DFT results

[DFT-r2SCAN] O-site N with added H close to the a-SiO₂/a-InGaZnO₄ interface, within non-crystalline InGaZnO₄, 1.3 Å from interface no. 1 (remark: one site in one model; one charge is only metastable; the glass itself may hold the carrier; the passivant doesn't stay bonded at the defect; includes a wider rearrangement of the stack; an unsure charge correction; the same calculation in HSE06 missed its lab check): transition level above valence band of amorphous InGaZnO4 (+6/+5) = 1.56 eV, transition level above valence band of amorphous InGaZnO4 (+5/+4) = 1.89 eV, transition level above valence band of amorphous InGaZnO4 (+4/+3) = 1.67 eV